First-principles data

- aminated monoclinic HfO2(001) with 3.8 × 10¹⁴ cm⁻² bridging NH2 and 3.8 × 10¹⁴ cm⁻² bridging OH, Cl atom (bonded to Hf; one of 2 alike) of intact adsorbed HfCl4, adsorbed at a surface density of 0.95 × 10¹⁴ per cm²: HSE06 ΔSCF on r²SCAN+rVV10 geometries (remark: its lab check passed, but had no case like this; the surface is metastable, as it has a lower form) Cl 2p3/2 BE (vs. E_vac of the adsorbate-free surface, one-point calibration to experiment) 203.15 eV